Computed values

tetragonal BaMg₂Si₂ (I4/mmm, No. 139), (1 0 0) slab, film thickness 13.8 Å by PBEsol -> N(E) within ~0.2 eV of E_F 0.383 states/eV per atom
tetragonal Ca₃LaSn₁₂ (P4/mmm, No. 123), neutral V_Sn center (site 1 of 5), 32-atom host supercell by PBEsol (remark: doubtful) -> N(E) within ~0.4 eV of E_F 0.495 states/eV per atom
orthorhombic YSc₂O₄ (Cmcm, No. 63), N_O center (next to 2 Sc and 2 Y), substituted fraction x = 1/24 by r2SCAN -> unit cell dimension a 3.121 Å, b-axis length 10.31 Å, lattice parameter c 10.32 Å, average distance from the dopant site to its 4 nearest neighbors 2.140 Å, change in average atomic volume 0.099 %
monoclinic calcium metavanadate (C2/c, No. 15) by HSE12 -> conduction-band effective mass 2.33 mₑ
monoclinic Co₃PtNi₂ (C2/m, No. 12) by PBEsol -> magnetization M 1.12 μB per atom
orthorhombic HfZr₂Rh₂NiAl₃ (Amm2, No. 38), (0 1 0) slab, film thickness 12.1 Å by WC -> vacuum work function 3.48 eV
tetragonal LuBi₂O₄At (P4/mmm, No. 123), Mg_Bi center, substituted fraction x = 1/8 by BEEF-vdW -> calculated widest gap in the density of states around E_F 1.047 eV, calculated HOMO-LUMO gap 0.000 eV
orthorhombic CaAs₂ (Pnma, No. 62), (0 1 0) slab, film thickness 5.7 Å by r2SCAN (remark: doubtful) -> vacuum work function 4.09 eV
V4Cr5 (I4/mmm) by r2SCAN+rVV10 -> N(E) within ~0.2 eV of E_F 0.733 states/eV per atom
orthorhombic copper selenate (Pnma, No. 62), Br_O center (1-fold site), substituted fraction x = 1/32 by PBEsol (remark: doubtful) -> N(E) within ~0.4 eV of E_F 0.213 states/eV per atom, near-E_F spin polarization -27.26 %, M_tot per cell 2.946 μ_B, max. atomic spin moment m_s 0.548 μ_B
tetragonal copper selenophosphate (I-42m, No. 121), Sb_P center, substituted fraction x = 1/5 by MACE-MPA-0 (machine-learned potential) -> ΔE_sub -0.10 eV
rhombohedral Hf₂GaC (R-3m, No. 166), neutral V_Hf center, 28-atom host supercell by r2SCAN -> average outward displacement of the defect's nearest neighbors 0.117 Å, maximum host-atom displacement Δr_max 0.117 Å